Computed values

With r²SCAN+U, we obtain for the (1̄101) facet of Y₇AlCr₈Te₈O₄₈ [P1̄, no. 2] (remark: may be polar) a surface energy σ of 1.29 J/m².